r2SCAN meta-GGA run on wurtzite GaN (P63mc), Al on Ga's site next to interstitial N, charge +1, Cs symmetry, local vibrational mode: the 3rd highest of 6 (remark: may lie within the host's longitudinal optical band) finished: fractional contribution to the mode's kinetic energy from the larger contributor of 2 nitrogen atoms 1.86 Å from the defect's aluminum = 0.26, proportion of the vibrational mode's kinetic energy carried by an N neighbour 1.86 Å away from the Al of the defect (lesser share of 2 such neighbours) = 0.24, fraction of the mode's kinetic energy localized on the defect's Al atom = 0.19